Simulation summary

InZnCuBa in R3m, No. 160, in the BaPtZnIn lattice
functional: BLYP
density of states within about 0.2 eV of the Fermi level: 0.734 states/eV per atom
mean Fermi velocity: 4.094 10⁵ m/s

NiIrTa in Imm2, No. 44
functional: DFT-LDA
density of states within about 0.2 eV of the Fermi level: 0.576 states/eV per atom
mean Fermi velocity: 3.314 10⁵ m/s